Computed values

formula  symmetry  system  functional  remark  E_surf [J/m²]
AgAl3As2Te2  P-4m2  (001) surface  r²SCAN  may be polar  0.85
VRb2O3 (110)  Cmcm, no. 63  -  r²SCAN  -  0.44
InCo4Ge3 (21-31)  R3, no. 146  -  r²SCAN  -  1.21
phosphonium bromide (102)  P4/nmm, no. 129  -  r²SCAN+rVV10  -  0.44
HfZnN2 (10-11)  P3m1, no. 156  -  r²SCAN  may be polar  1.71
RbNi2In9  P6/mmm  (20-21) surface, no spin  r²SCAN  -  0.53
La2Co2O3S2  I4/mmm  (001) surface  r²SCAN  -  0.92
ordered NdMg0.5Zn0.5AsO (103)  P-4m2, no. 115  -  r²SCAN+rVV10  may be polar  1.14
Fe3Mn5 (021)  Cmmm, no. 65  -  r²SCAN  -  2.12
GaTcSc (121)  Imma, no. 74  -  r²SCAN  -  1.76
pyrochlore Ru2In2O7 (110)  -  -  r²SCAN  -  1.49
TaYN2 (102)  Pnma, no. 62  -  r²SCAN  -  2.14